First-principles data

## loss of one O atom from adsorbed HCOOH to the Mo(110) surface, leaving CHOH* and O*, at an oxygen precoverage of 6.2 atoms per nm², supercell area of 1.12 nm²
rev-vdW-DF2 results
remark: this method missed its lab check on clean surfaces' barriers; the barrier may be too high, as the path starts above the reactants' lowest state; any barrier to entering the layer is left out
ETS relative to the gas-phase reactant: -0.85 eV